First-principles data

Crystal	Case	Functional	Remark	Total electron-impact ionization cross section at 8 eV [Å²]	Total electron-impact ionization cross section at 10 eV [Å²]	Total electron-impact ionization cross section at 12 eV [Å²]	Total electron-impact ionization cross section at 15 eV [Å²]	Total electron-impact ionization cross section at 20 eV [Å²]	Total electron-impact ionization cross section at 30 eV [Å²]
gaseous ScI2	name: scandium diiodide	binary-encounter-Bethe (BEB) theory on Hartree-Fock orbitals with an ωB97M-V threshold	not checked against measurements; its ionization threshold is unsure; Hartree-Fock's electronic state may differ from DFT's; may be too high, from the shift of the highest orbital	0.370	2.20	4.83	8.52	12.6	16.3
gaseous ReO(NMe2)	name: (dimethylamido)oxorhenium	binary-encounter-Bethe (BEB) theory on Hartree-Fock orbitals with an ωB97M-V threshold	not checked against measurements; Hartree-Fock's electronic state may differ from DFT's	0.0502	0.408	1.05	2.25	4.99	9.18
gaseous HfS	name: hafnium monosulfide	binary-encounter-Bethe (BEB) theory on Hartree-Fock orbitals with an ωB97M-V threshold	not checked against measurements; Hartree-Fock's electronic state may differ from DFT's	0.0876	0.946	2.53	4.68	7.07	9.34
gaseous Co(allyl)(CO)3	name: (allyl)tricarbonylcobalt	binary-encounter-Bethe (BEB) theory on Hartree-Fock orbitals with an ωB97M-V threshold	not checked against measurements; its ionization threshold is unsure; Hartree-Fock's electronic state may differ from DFT's	0.104	0.537	1.06	2.01	4.46	9.68
gaseous Re(OMe)	name: methoxorhenium	binary-encounter-Bethe (BEB) theory on Hartree-Fock orbitals with an ωB97M-V threshold	not checked against measurements; Hartree-Fock's electronic state may differ from DFT's	0.117	0.612	1.24	2.46	4.48	7.24
gaseous Ru(CO)4(NMe3)	name: tetracarbonyl(trimethylamine)ruthenium	binary-encounter-Bethe (BEB) theory on Hartree-Fock orbitals with an ωB97M-V threshold	not checked against measurements; Hartree-Fock's electronic state may differ from DFT's	0.166	0.928	1.73	3.17	7.16	15.2
gaseous CoCp(C2H4)	name: (cyclopentadienyl)(ethylene)cobalt	binary-encounter-Bethe (BEB) theory on Hartree-Fock orbitals with an ωB97M-V threshold	not checked against measurements; Hartree-Fock's electronic state may differ from DFT's	0.0699	0.742	1.80	3.47	7.07	12.6
gaseous EtCp	name: ethylcyclopentadienyl radical	binary-encounter-Bethe (BEB) theory on Hartree-Fock orbitals with an ωB97M-V threshold	not checked against measurements; its ionization threshold is unsure	0.0137	0.498	1.10	2.40	5.66	10.7
gaseous Ni(CO)3(NMe3)	name: tricarbonyl(trimethylamine)nickel	binary-encounter-Bethe (BEB) theory on Hartree-Fock orbitals with an ωB97M-V threshold	not checked against measurements; its ionization threshold is unsure; Hartree-Fock's electronic state may differ from DFT's	0.0673	0.294	0.663	1.48	4.60	11.1
gaseous Hf(NMe2)3	name: tris(dimethylamido)hafnium	binary-encounter-Bethe (BEB) theory on Hartree-Fock orbitals with an ωB97M-V threshold	not checked against measurements; Hartree-Fock's electronic state may differ from DFT's	0.979	1.86	3.15	5.56	11.2	19.6
gaseous Nb(NEt2)3	name: tris(diethylamido)niobium	binary-encounter-Bethe (BEB) theory on Hartree-Fock orbitals with an ωB97M-V threshold	not checked against measurements; Hartree-Fock's electronic state may differ from DFT's	0.580	1.53	2.91	6.57	15.8	29.7
gaseous Ti(OiPr)3	name: triisopropoxotitanium	binary-encounter-Bethe (BEB) theory on Hartree-Fock orbitals with an ωB97M-V threshold	not checked against measurements; Hartree-Fock's electronic state may differ from DFT's	0.0896	0.242	0.568	2.65	9.06	19.2
gaseous BF2(NH3)	name: amminedifluoroboron	binary-encounter-Bethe (BEB) theory on Hartree-Fock orbitals with an ωB97M-V threshold	not checked against measurements	0.157	0.440	0.678	0.949	1.65	3.59
gaseous W(CO)(NH3)	name: ammine(carbonyl)tungsten	binary-encounter-Bethe (BEB) theory on Hartree-Fock orbitals with an ωB97M-V threshold	not checked against measurements; Hartree-Fock's electronic state may differ from DFT's	0.892	2.20	3.55	5.10	7.18	10.2
gaseous SiMe2(iPr)	name: isopropyldimethylsilicon	binary-encounter-Bethe (BEB) theory on Hartree-Fock orbitals with an ωB97M-V threshold	not checked against measurements	0.230	0.657	1.17	2.57	6.60	12.3
gaseous InH2(OH2)	name: aquadihydridoindium	binary-encounter-Bethe (BEB) theory on Hartree-Fock orbitals with an ωB97M-V threshold	not checked against measurements	0.260	0.728	1.36	2.37	3.84	5.75